LDA on r2SCAN+rVV10 geometries run on a free-standing (001) film of 6 cation layers cut from β (C2/m) Ga2O3, indexed on a 12.2 × 3.0 × 5.8 Å cell, 2×1 cell, with 1 × (O added as a peroxide) on each face per 37 Å² cell (remark: not checked against measurements) finished: surface energy (mean of both faces, relative to the crystal and free O2 at 0 K) = 1.44 J/m^2, energy relative to the bulk β (C2/m) phase and free O2 at 0 K = 279.7 meV per cation, reaction energy per O added to the bare film as a peroxide from O2 (negative if favourable) = -0.590 eV, magnitude of the vacuum-level offset between the two faces = 0.00 eV
r2SCAN+rVV10 run on a 5-layer stack of WSe2 in AbA BcB CbC BaB AbA stacking, sites lettered from the bottom, anions in capitals (remark: not checked against measurements) finished: valence band edge E_v at the zone centre relative to the vacuum above the top surface = -5.098 eV, fraction of the VBM probability density in layer 1 from the bottom = 2 %, fraction of the VBM probability density in layer 2 from the bottom = 15 %, fraction of the VBM probability density in layer 3 from the bottom = 34 %, fraction of the VBM probability density in layer 4 from the bottom = 38 %, fraction of the VBM probability density in layer 5 from the bottom = 10 %